cobalt monosilicide (space group P2_13, no. 198), free-standing 3.07 nm thick (100) film, film of 56 atomic layers, two mixed Co/Si surfaces cut 1.32 Å above the underlying Co/Si layer, current along the more poorly conducting in-plane <100> direction at 300 K, site-projected using atomic spheres | DFT-r2SCAN (remark: magnetic here, unlike the bulk, perhaps spuriously; functionals differ widely on its moments) | fraction of the ballistic conductance carried by layer 25 from the top (Si): 0.1 % | fraction of the ballistic conductance carried by layer 26 from the top (Co): 1.6 % | fraction of the ballistic conductance carried by layer 27 from the top (Co): 1.5 % | fraction of the ballistic conductance carried by layer 28 from the top (Si): 0.1 % | fraction of the ballistic conductance carried by layer 29 from the top (Si): 0.1 % | fraction of the ballistic conductance carried by layer 30 from the top (Co): 1.5 %
free-standing Al2O3(001) (θ parent phase, C2/m, thickness of 6 cation layers), indices based on a 11.8 × 2.9 × 5.6 Å unit cell, 2×1 supercell, coverage of 1 NH3 per 34 Å² on each side | r2SCAN on r2SCAN+rVV10 geometries (remark: not checked against measurements) | mean NH3 uptake energy per molecule, relative to the adsorbate-free film (negative if downhill): -1.800 eV